Within r2SCAN+rVV10, KAuBr3 [C2/m] is found to have a net magnetization of 0.0 μB per atom.
Within DFT-r2SCAN, UPtAs [C2/m] is found to have a net magnetization of 1.0 μB per atom.
Ba2LuPaO6 [I4/m] was studied in DFT-r2SCAN, where its net magnetization equals 0.0 μB per atom.
Cs3MnO4 [P21/m] was studied in r2SCAN+U (remark: the magnetic order is undecided), where its net magnetization equals 0.0 μB per atom.
Within r2SCAN+rVV10, Rb2Mn3S4 [P1] is found to have a net magnetization of 0.6 μB per atom.
Within r2SCAN+U, KLi2CrF6 [P4mm] is found to have a net magnetization of 0.0 μB per atom.
Sc2Ir5Pt [P4/mmm] was studied in DFT-r2SCAN, where its net magnetization equals 0.0 μB per atom.
Within DFT-r2SCAN, Li2MgZnAs2 [I-42d] is found to have a net magnetization of 0.0 μB per atom.